Relaxed structures from a DFT study of interstitial Li at the Frank partial of interstitial type in Si (Fd-3m)

They can include metastable forms and reference structures, such as a clean host or a free molecule. Learned potentials proposed many of the starting structures, and made any amorphous part.

The defect in the dipole's cell (LiSi624, charge +1), relaxed in r2SCAN:
625
Lattice="20.0514 -20.3168 -0.0005 20.2121 20.3168 -0.0013 0 0 15.3992" pbc="T T T"
Si 25.357 -12.391 0.02
Si 18.647 -9.757 0.018
Si 14.114 -9.166 0.003
Si 20.895 -9.009 0.039
Si 14.131 -6.774 0.042
Si 25.558 6.786 0.041
Si 18.797 9.019 0.038
Si 25.578 9.178 0.002
Si 21.046 9.768 0.017
Si 14.334 12.395 0.019
Si 25.369 -10.048 0.058
Si 27.653 -9.52 0.102
Si 27.644 -7.138 0.118
Si 20.918 -6.658 0.079
Si 29.909 -6.564 0.13
Si 23.197 -5.969 0.1
Si 16.365 -5.9 0.067
Si 23.238 -3.594 0.14
Si 16.379 -3.519 0.118
Si 11.798 -2.814 0.12
Si 18.656 -2.738 0.129
Si 21.031 2.75 0.128
Si 27.89 2.829 0.119
Si 23.309 3.531 0.118
Si 16.448 3.604 0.14
Si 23.325 5.912 0.066
Si 16.492 5.98 0.099
Si 9.775 6.563 0.132
Si 18.771 6.668 0.078
Si 12.039 7.144 0.119
Si 12.034 9.526 0.102
Si 14.319 10.051 0.057
Si 29.89 -4.167 0.178
Si 25.523 -2.883 0.168
Si 18.706 -0.366 0.192
Si 20.981 0.378 0.192
Si 14.162 2.895 0.167
Si 9.757 4.166 0.177
Si 25.51 -0.461 0.281
Si 14.173 0.473 0.28
Si 11.913 -0.296 0.425
Si 27.767 0.31 0.428
Si 8.303 -1.34 1.472
Si 31.39 1.36 1.481
Si 6.016 -1.136 1.597
Si 33.678 1.16 1.592
Si 19.754 -19.143 1.749
Si 33.729 -1.101 1.674
Si 5.957 1.126 1.655
Si 3.849 1.958 1.738
Si 37.819 1.981 1.729
Si 22.094 18.349 1.73
Si 19.948 19.163 1.748
Si 17.562 -15.993 1.834
Si 6.388 -4.77 1.839
Si 8.505 -3.636 1.839
Si 35.871 -1.915 1.789
Si 31.187 3.658 1.84
Si 33.306 4.785 1.84
Si 22.136 16.007 1.832
Si 24.12 -16.059 1.869
Si 19.758 -15.202 1.853
Si 13.079 -13.206 1.867
Si 26.442 -13.249 1.944
Si 19.753 -12.871 1.897
Si 15.263 -12.231 1.888
Si 21.988 -12.143 1.919
Si 15.271 -9.874 1.925
Si 10.807 -9.577 1.891
Si 17.499 -9.018 1.947
Si 10.855 -7.198 1.887
Si 33.326 -4.729 1.896
Si 35.647 -4.25 1.897
Si 6.364 4.742 1.898
Si 28.836 7.209 1.886
Si 22.194 9.029 1.945
Si 28.885 9.589 1.889
Si 24.421 9.886 1.923
Si 17.708 12.153 1.917
Si 24.432 12.244 1.885
Si 19.942 12.88 1.895
Si 26.614 13.221 1.865
Si 13.251 13.258 1.939
Si 19.942 15.211 1.851
Si 28.738 -10.436 2.031
Si 22.007 -9.808 1.961
Si 24.283 -9.181 1.986
Si 30.997 -7.488 2.042
Si 24.302 -6.818 2.022
Si 17.515 -6.656 1.988
Si 26.582 -6.2 2.048
Si 12.975 -6.033 1.97
Si 19.777 -5.881 2.007
Si 12.965 -3.596 2.035
Si 19.808 -3.518 2.049
Si 15.225 -2.737 2.05
Si 24.463 2.749 2.05
Si 19.879 3.529 2.049
Si 26.723 3.609 2.035
Si 19.913 5.893 2.006
Si 26.715 6.046 1.97
Si 13.105 6.209 2.047
Si 22.174 6.668 1.987
Si 15.385 6.826 2.021
Si 8.694 7.5 2.041
Si 15.408 9.19 1.985
Si 17.683 9.817 1.958
Si 10.954 10.447 2.031
Si 26.613 -3.792 2.084
Si 28.89 -3.142 2.146
Si 22.096 -2.787 2.068
Si 22.119 -0.41 2.125
Si 17.567 0.422 2.124
Si 17.591 2.798 2.068
Si 10.791 3.157 2.136
Si 13.069 3.801 2.083
Si 15.301 -0.341 2.177
Si 24.384 0.354 2.179
Si 28.809 -0.703 2.426
Si 10.878 0.719 2.424
Si 8.828 -0.069 3.335
Si 30.859 0.084 3.338
Si 5.039 -1.927 3.543
Si 34.653 1.941 3.547
Si 32.528 -1.584 3.589
Si 2.885 -1.157 3.646
Si 36.812 1.189 3.649
Si 7.157 1.597 3.575
Si 20.764 -18.34 3.679
Si 36.871 -1.121 3.706
Si 2.849 1.156 3.662
Si 18.947 18.353 3.68
Si 20.834 -15.998 3.774
Si 23.05 -15.26 3.796
Si 16.466 -15.228 3.766
Si 16.43 -12.906 3.808
Si 23.078 -12.947 3.841
Si 18.642 -12.099 3.826
Si 11.953 -10.234 3.817
Si 9.707 -6.543 3.802
Si 5.185 -4.217 3.754
Si 9.728 -4.153 3.787
Si 32.241 -3.869 3.819
Si 7.446 3.883 3.819
Si 29.961 4.166 3.789
Si 34.509 4.231 3.755
Si 29.984 6.557 3.802
Si 32.12 7.718 3.796
Si 27.739 10.246 3.815
Si 21.053 12.109 3.824
Si 27.785 12.611 3.794
Si 16.614 12.949 3.839
Si 23.265 12.918 3.806
Si 23.229 15.24 3.763
Si 16.664 15.262 3.819
Si 18.874 16.012 3.773
Si 25.357 -12.39 3.87
Si 25.37 -10.047 3.908
Si 18.646 -9.758 3.868
Si 14.114 -9.166 3.853
Si 20.895 -9.009 3.889
Si 14.131 -6.774 3.892
Si 20.918 -6.658 3.929
Si 16.365 -5.9 3.917
Si 23.325 5.911 3.916
Si 16.492 5.98 3.949
Si 18.77 6.669 3.927
Si 25.559 6.786 3.891
Si 18.797 9.02 3.887
Si 25.579 9.178 3.851
Si 21.045 9.768 3.866
Si 14.319 10.057 3.906
Si 14.333 12.401 3.869
Si 27.654 -9.518 3.952
Si 27.649 -7.136 3.969
Si 29.912 -6.554 3.982
Si 23.197 -5.969 3.95
Si 29.929 -4.158 4.028
Si 23.238 -3.594 3.99
Si 16.379 -3.519 3.968
Si 25.523 -2.883 4.019
Si 11.798 -2.814 3.97
Si 18.656 -2.738 3.979
Si 18.706 -0.366 4.042
Si 20.981 0.378 4.043
Si 21.032 2.75 3.978
Si 27.891 2.828 3.97
Si 14.162 2.895 4.017
Si 23.309 3.531 3.968
Si 16.448 3.604 3.99
Si 9.757 4.166 4.026
Si 9.775 6.563 3.981
Si 12.039 7.144 3.969
Si 12.035 9.527 3.952
Si 25.513 -0.461 4.13
Si 14.173 0.473 4.129
Si 11.913 -0.296 4.275
Si 27.772 0.31 4.278
Si 8.303 -1.34 5.321
Si 31.387 1.354 5.325
Si 6.015 -1.136 5.446
Si 33.675 1.152 5.449
Si 33.734 -1.109 5.514
Si 5.957 1.126 5.505
Si 19.753 -19.144 5.599
Si 35.84 -1.946 5.601
Si 3.848 1.958 5.588
Si 37.82 1.989 5.586
Si 22.096 18.349 5.582
Si 19.951 19.162 5.602
Si 24.119 -16.059 5.718
Si 17.563 -15.988 5.687
Si 19.759 -15.2 5.704
Si 13.079 -13.208 5.717
Si 19.754 -12.869 5.747
Si 15.262 -12.232 5.737
Si 10.807 -9.577 5.741
Si 10.854 -7.198 5.737
Si 6.388 -4.77 5.688
Si 33.327 -4.734 5.744
Si 35.621 -4.245 5.72
Si 8.505 -3.636 5.688
Si 31.187 3.651 5.689
Si 6.363 4.741 5.747
Si 33.305 4.782 5.689
Si 28.836 7.21 5.737
Si 28.885 9.589 5.74
Si 24.432 12.244 5.735
Si 19.941 12.881 5.745
Si 26.614 13.221 5.714
Si 19.945 15.212 5.704
Si 22.137 16.008 5.683
Si 26.441 -13.25 5.794
Si 21.989 -12.142 5.769
Si 15.271 -9.875 5.775
Si 22.008 -9.807 5.811
Si 24.283 -9.18 5.835
Si 17.499 -9.018 5.796
Si 17.515 -6.657 5.838
Si 12.975 -6.034 5.821
Si 26.715 6.046 5.82
Si 22.174 6.668 5.837
Si 22.194 9.029 5.794
Si 15.407 9.191 5.834
Si 17.683 9.816 5.809
Si 24.421 9.886 5.773
Si 17.708 12.151 5.768
Si 13.247 13.258 5.793
Si 28.737 -10.438 5.881
Si 30.995 -7.491 5.891
Si 24.303 -6.817 5.871
Si 26.583 -6.198 5.897
Si 19.777 -5.881 5.857
Si 26.619 -3.791 5.933
Si 12.965 -3.596 5.885
Si 19.809 -3.518 5.899
Si 22.096 -2.786 5.918
Si 15.225 -2.737 5.9
Si 24.463 2.749 5.9
Si 17.591 2.798 5.917
Si 19.879 3.529 5.898
Si 26.723 3.609 5.885
Si 13.068 3.801 5.933
Si 19.913 5.893 5.856
Si 13.105 6.209 5.897
Si 15.385 6.827 5.87
Si 8.693 7.499 5.891
Si 10.951 10.446 5.881
Si 28.897 -3.145 5.987
Si 22.12 -0.41 5.975
Si 15.301 -0.341 6.027
Si 17.567 0.422 5.974
Si 24.386 0.354 6.028
Si 10.79 3.157 5.986
Si 28.811 -0.707 6.276
Si 10.877 0.719 6.274
Si 8.827 -0.07 7.184
Si 30.86 0.082 7.185
Si 5.041 -1.928 7.394
Si 32.531 -1.584 7.43
Si 7.156 1.596 7.425
Si 34.655 1.943 7.395
Si 20.765 -18.34 7.528
Si 2.888 -1.157 7.497
Si 36.852 -1.137 7.514
Si 2.85 1.156 7.513
Si 36.809 1.176 7.495
Si 18.935 18.354 7.528
Si 20.834 -15.998 7.624
Si 23.05 -15.26 7.646
Si 16.466 -15.225 7.617
Si 5.187 -4.217 7.604
Si 9.727 -4.152 7.637
Si 29.962 4.165 7.637
Si 34.51 4.232 7.605
Si 32.12 7.717 7.645
Si 27.784 12.611 7.644
Si 23.232 15.239 7.613
Si 16.65 15.268 7.639
Si 18.864 16.012 7.62
Si 16.43 -12.904 7.658
Si 23.078 -12.947 7.691
Si 25.357 -12.39 7.72
Si 18.643 -12.098 7.676
Si 11.953 -10.235 7.667
Si 18.647 -9.757 7.718
Si 14.114 -9.167 7.703
Si 20.895 -9.008 7.739
Si 14.131 -6.774 7.742
Si 9.706 -6.543 7.652
Si 32.242 -3.871 7.663
Si 7.445 3.882 7.669
Si 29.985 6.556 7.652
Si 25.558 6.786 7.741
Si 18.798 9.018 7.736
Si 25.578 9.178 7.701
Si 21.046 9.768 7.716
Si 27.738 10.246 7.665
Si 21.053 12.108 7.673
Si 14.334 12.398 7.717
Si 23.265 12.918 7.656
Si 16.613 12.955 7.688
Si 25.37 -10.047 7.758
Si 27.654 -9.518 7.802
Si 27.649 -7.136 7.818
Si 20.919 -6.658 7.779
Si 29.913 -6.554 7.83
Si 23.198 -5.969 7.8
Si 16.365 -5.9 7.767
Si 23.239 -3.593 7.84
Si 16.379 -3.519 7.818
Si 11.798 -2.814 7.819
Si 18.656 -2.738 7.828
Si 21.031 2.751 7.828
Si 27.891 2.827 7.819
Si 23.309 3.531 7.817
Si 16.448 3.604 7.839
Si 23.325 5.911 7.766
Si 16.492 5.981 7.799
Si 9.775 6.563 7.831
Si 18.771 6.667 7.777
Si 12.038 7.144 7.818
Si 12.034 9.526 7.801
Si 14.319 10.055 7.756
Si 29.931 -4.157 7.875
Si 25.526 -2.883 7.867
Si 18.706 -0.366 7.892
Si 20.981 0.378 7.892
Si 14.162 2.895 7.867
Si 9.757 4.165 7.876
Si 25.515 -0.461 7.98
Si 14.173 0.473 7.979
Si 11.913 -0.296 8.125
Si 27.774 0.309 8.125
Si 8.303 -1.34 9.172
Si 31.388 1.353 9.171
Si 6.015 -1.136 9.297
Si 33.676 1.15 9.296
Si 19.752 -19.144 9.448
Si 35.843 -1.945 9.429
Si 33.736 -1.11 9.357
Si 5.957 1.126 9.355
Si 3.848 1.958 9.438
Si 37.819 1.986 9.427
Si 22.095 18.349 9.43
Si 19.95 19.162 9.445
Si 17.563 -15.99 9.535
Si 6.388 -4.77 9.539
Si 35.621 -4.244 9.55
Si 8.505 -3.636 9.539
Si 31.187 3.65 9.538
Si 33.306 4.781 9.539
Si 19.947 15.211 9.545
Si 22.139 16.007 9.531
Si 24.119 -16.059 9.568
Si 19.758 -15.201 9.553
Si 13.079 -13.209 9.567
Si 26.441 -13.25 9.644
Si 19.754 -12.87 9.597
Si 15.262 -12.232 9.588
Si 21.988 -12.142 9.619
Si 15.271 -9.875 9.625
Si 10.807 -9.577 9.59
Si 17.499 -9.018 9.646
Si 10.854 -7.198 9.587
Si 33.327 -4.735 9.588
Si 6.363 4.741 9.597
Si 28.836 7.21 9.586
Si 22.194 9.029 9.644
Si 28.885 9.589 9.589
Si 24.421 9.886 9.623
Si 17.709 12.147 9.611
Si 24.432 12.244 9.585
Si 19.942 12.88 9.594
Si 26.614 13.221 9.565
Si 13.247 13.257 9.64
Si 28.736 -10.438 9.73
Si 22.008 -9.807 9.661
Si 24.283 -9.18 9.685
Si 30.995 -7.492 9.738
Si 24.303 -6.817 9.721
Si 17.515 -6.657 9.688
Si 26.583 -6.199 9.746
Si 12.975 -6.033 9.67
Si 19.777 -5.881 9.707
Si 12.965 -3.596 9.735
Si 19.809 -3.518 9.749
Si 15.225 -2.737 9.749
Si 24.463 2.749 9.749
Si 19.879 3.53 9.749
Si 26.723 3.609 9.734
Si 19.912 5.893 9.706
Si 26.715 6.046 9.669
Si 13.105 6.208 9.746
Si 22.174 6.668 9.687
Si 15.385 6.827 9.721
Si 8.693 7.499 9.741
Si 15.407 9.19 9.683
Si 17.684 9.813 9.658
Si 10.951 10.445 9.73
Si 26.619 -3.791 9.782
Si 28.897 -3.146 9.834
Si 22.096 -2.786 9.767
Si 22.12 -0.41 9.824
Si 17.567 0.422 9.824
Si 17.591 2.799 9.767
Si 10.791 3.157 9.836
Si 13.069 3.801 9.782
Si 15.301 -0.341 9.877
Si 24.386 0.354 9.877
Si 28.811 -0.707 10.125
Si 10.878 0.719 10.124
Si 8.828 -0.069 11.034
Si 30.862 0.081 11.032
Si 5.039 -1.927 11.244
Si 34.652 1.937 11.244
Si 32.534 -1.585 11.277
Si 2.885 -1.157 11.347
Si 36.865 -1.127 11.332
Si 36.812 1.184 11.343
Si 7.157 1.597 11.274
Si 20.764 -18.34 11.377
Si 2.849 1.156 11.362
Si 16.672 15.253 11.445
Si 18.943 18.354 11.376
Si 20.834 -15.998 11.474
Si 23.05 -15.26 11.496
Si 16.466 -15.229 11.466
Si 16.429 -12.907 11.508
Si 23.078 -12.947 11.541
Si 18.642 -12.099 11.526
Si 11.953 -10.234 11.516
Si 9.707 -6.543 11.502
Si 5.185 -4.217 11.455
Si 9.728 -4.152 11.487
Si 32.24 -3.87 11.505
Si 7.446 3.882 11.519
Si 29.963 4.166 11.485
Si 34.51 4.228 11.455
Si 29.985 6.556 11.501
Si 32.12 7.718 11.494
Si 27.739 10.246 11.515
Si 21.053 12.108 11.523
Si 27.785 12.611 11.494
Si 16.616 12.943 11.535
Si 23.265 12.918 11.506
Si 23.23 15.239 11.463
Si 18.879 16.013 11.467
Si 25.357 -12.39 11.57
Si 25.37 -10.047 11.608
Si 18.646 -9.758 11.568
Si 14.114 -9.166 11.553
Si 20.895 -9.009 11.588
Si 14.131 -6.774 11.592
Si 20.918 -6.658 11.628
Si 23.197 -5.969 11.649
Si 16.365 -5.9 11.617
Si 23.325 5.912 11.616
Si 16.492 5.98 11.649
Si 18.77 6.669 11.628
Si 25.559 6.786 11.591
Si 18.797 9.02 11.587
Si 25.578 9.178 11.551
Si 21.045 9.768 11.566
Si 14.319 10.054 11.607
Si 14.333 12.398 11.564
Si 27.654 -9.518 11.651
Si 27.648 -7.136 11.667
Si 29.912 -6.555 11.678
Si 29.929 -4.158 11.723
Si 23.238 -3.593 11.689
Si 16.379 -3.519 11.667
Si 25.523 -2.883 11.715
Si 11.798 -2.814 11.669
Si 18.656 -2.738 11.678
Si 18.706 -0.366 11.741
Si 20.981 0.378 11.742
Si 21.031 2.75 11.678
Si 27.891 2.828 11.669
Si 14.162 2.895 11.717
Si 23.309 3.531 11.667
Si 16.448 3.604 11.689
Si 9.757 4.166 11.726
Si 9.775 6.563 11.681
Si 12.039 7.143 11.668
Si 12.034 9.526 11.65
Si 25.513 -0.461 11.829
Si 14.173 0.473 11.829
Si 11.913 -0.296 11.975
Si 27.772 0.311 11.972
Si 8.303 -1.34 13.022
Si 31.395 1.358 13.011
Si 6.016 -1.136 13.146
Si 35.868 -1.939 13.249
Si 33.731 -1.118 13.213
Si 5.957 1.126 13.204
Si 33.682 1.147 13.153
Si 19.754 -19.144 13.299
Si 3.848 1.958 13.287
Si 37.819 1.981 13.281
Si 22.093 18.349 13.282
Si 19.947 19.162 13.299
Si 24.12 -16.059 13.418
Si 17.563 -15.993 13.386
Si 19.758 -15.202 13.403
Si 13.079 -13.205 13.416
Si 19.753 -12.87 13.447
Si 15.263 -12.231 13.437
Si 10.807 -9.577 13.44
Si 10.854 -7.197 13.437
Si 6.388 -4.77 13.389
Si 33.324 -4.74 13.427
Si 35.655 -4.276 13.36
Si 8.505 -3.636 13.389
Si 31.19 3.655 13.387
Si 6.364 4.742 13.447
Si 33.307 4.786 13.387
Si 28.836 7.21 13.436
Si 28.885 9.589 13.439
Si 24.432 12.244 13.435
Si 19.943 12.88 13.445
Si 26.614 13.221 13.414
Si 19.944 15.21 13.4
Si 22.136 16.007 13.383
Si 26.441 -13.249 13.494
Si 21.988 -12.143 13.468
Si 15.271 -9.874 13.474
Si 22.007 -9.807 13.51
Si 24.283 -9.181 13.535
Si 17.499 -9.018 13.496
Si 17.515 -6.656 13.537
Si 12.975 -6.033 13.52
Si 26.715 6.046 13.519
Si 22.174 6.668 13.537
Si 22.194 9.029 13.494
Si 15.408 9.19 13.533
Si 17.683 9.817 13.51
Si 24.421 9.886 13.473
Si 17.708 12.154 13.467
Si 13.25 13.25 13.494
Si 28.737 -10.437 13.579
Si 30.995 -7.49 13.587
Si 24.302 -6.817 13.571
Si 26.582 -6.199 13.595
Si 19.777 -5.881 13.557
Si 26.614 -3.791 13.631
Si 12.965 -3.596 13.584
Si 19.808 -3.518 13.599
Si 22.096 -2.786 13.617
Si 15.225 -2.737 13.599
Si 24.463 2.749 13.599
Si 17.592 2.798 13.617
Si 19.879 3.529 13.598
Si 26.722 3.609 13.583
Si 13.069 3.801 13.632
Si 19.913 5.893 13.556
Si 13.105 6.209 13.596
Si 15.385 6.826 13.57
Si 8.693 7.499 13.591
Si 10.952 10.445 13.579
Si 28.891 -3.143 13.679
Si 22.12 -0.41 13.674
Si 15.301 -0.341 13.726
Si 17.567 0.422 13.674
Si 24.385 0.354 13.727
Si 10.791 3.158 13.685
Si 28.802 -0.704 13.975
Si 10.878 0.719 13.974
Si 8.828 -0.069 14.884
Si 30.839 0.12 14.882
Si 5.04 -1.928 15.093
Si 32.48 -1.567 15.138
Si 7.157 1.597 15.124
Si 34.657 1.949 15.092
Si 20.766 -18.34 15.228
Si 2.887 -1.157 15.196
Si 36.852 -1.143 15.213
Si 2.851 1.156 15.212
Si 36.807 1.174 15.194
Si 18.938 18.352 15.228
Si 20.834 -15.998 15.323
Si 23.051 -15.26 15.346
Si 16.468 -15.226 15.316
Si 5.185 -4.217 15.304
Si 9.728 -4.152 15.337
Li 34.614 -2.964 15.261
Si 29.963 4.164 15.335
Si 34.51 4.237 15.304
Si 32.12 7.718 15.344
Si 27.784 12.611 15.344
Si 23.23 15.239 15.313
Si 16.653 15.269 15.339
Si 18.869 16.011 15.32
Si 16.43 -12.904 15.358
Si 23.078 -12.947 15.39
Si 18.643 -12.098 15.375
Si 11.953 -10.234 15.366
Si 9.707 -6.543 15.352
Si 32.196 -3.886 15.357
Si 7.446 3.883 15.368
Si 29.985 6.556 15.35
Si 27.739 10.247 15.365
Si 21.054 12.108 15.373
Si 23.265 12.918 15.356
Si 16.611 12.953 15.389
